Simulation summary

compound & space group & case & functional & remark & formation energy [eV per atom] & lab value \\
\hline
orthorhombic LaInO$_3$ & Pnma & - & DFT (PBE) & - & -2.52 & - \\
ScYO$_3$ & C2/m & - & DFT (PBE) & doubtful: it includes the strain energy of another functional's geometry & -3.47 & - \\
sulvanite-type Cu$_3$NbSe$_4$ & - & - & PET-OMAD-S (machine-learned potential) & - & -0.49 & - \\
CoNi$_3$Si$_8$ & Cmmm & - & PET-OMat-S (machine-learned potential) & - & -0.40 & - \\
HfZrO$_4$ & I4$_1$/a & - & DFT (PBEsol) & - & -3.59 & - \\
Ag$_4$FeO$_3$ & Cc & - & PBE+U & - & -0.49 & - \\
Li$_3$SbO$_4$ & Pmn2$_1$ & - & DFT (PBE) & - & -1.84 & - \\
TiAl & R-3m & - & DFT (PBE) & - & -0.20 & TiAl (P4/mmm): formation enthalpy = -75 kJ/mol \\
Sr2ZrTiO6 & P4/mmm & - & r2SCAN meta-GGA & - & -3.52 & - \\
Pt$_2$InAs & Pmn2$_1$ & - & DFT (PBE) & doubtful: it includes the strain energy of another functional's geometry & -0.31 & - \\
ZrHfN2 & P4/mmm & - & optB88-vdW & - & -2.18 & - \\
SbInSeTe$_2$ & R3m & - & DFT-LDA & - & -0.26 & - \\
CuAu-ordered InGaSb$_2$ & P$\bar{4}$m2 & - & DFT-LDA & doubtful: it includes the strain energy of another functional's geometry & -0.10 & - \\
MoNbCN & Pm & - & r2SCAN meta-GGA & - & -0.60 & - \\
CaZnO2 & P3m1 & - & MACE-MPA-0 (machine-learned potential) & - & -2.19 & - \\
Rb$_2$SeBr$_6$ & Fm$\bar{3}$m & - & DFT-LDA & doubtful: it includes the strain energy of another functional's geometry & -1.25 & - \\
Ba2HfPbO6 & P4/mmm & - & SevenNet-0 (machine-learned potential) & - & -2.57 & - \\
Cd2SeTe & P3m1 & - & DFT (PBE) & - & -0.52 & - \\
TiSnSe$_4$ & P3m1 & P3m1 ordered phase, 50% dissimilar pairs & DFT-LDA & doubtful: it includes the strain energy of another functional's geometry & -0.63 & - \\
Ir$_2$WTiO$_8$ & Pm & - & PW91 & - & -1.73 & - \\
RhCo & R$\bar{3}$m & - & DFT (PBEsol) & doubtful: it includes the strain energy of another functional's geometry & 0.10 & - \\
antarcticite (CaH$_{12}$O$_6$Cl$_2$) & - & - & SevenNet-l3i5 (machine-learned potential) & - & -1.22 & formation enthalpy = -623.15 kcal/mol (single crystal, 298 K) \\
TaVS5 & I4mm & - & DFT (PBE) & - & -0.47 & - \\
Rb$_2$AuCuO$_4$ & Amm2 & - & DFT (PBEsol) & - & -0.92 & - \\
AsAlN2 & P3m1 & - & DFT (PBEsol) & - & -0.25 & - \\
NiCuAl2 & P4mm & - & DFT (PBE) & - & -0.33 & - \\
NbZr$_2$O$_6$ & I4/mmm & - & SevenNet-0 (machine-learned potential) & - & -2.96 & - \\
Ta$_3$Mo$_2$CrN$_6$ & C2/m & - & PET-OMat-S (machine-learned potential) & - & -0.74 & - \\
Ca$_6$SnPbO$_2$ & Fm$\bar{3}$m & - & DFT-LDA & doubtful: it includes the strain energy of another functional's geometry & -1.82 & - \\
Pb2SbI & P3m1 & - & SCAN & - & -0.28 & - \\
SrCaTi$_2$O$_6$ & Fm$\bar{3}$m & - & SevenNet-0 (machine-learned potential) & - & -3.15 & - \\
VMoSSe3 & P3m1 & - & PBE+D3(BJ) & - & -0.76 & - \\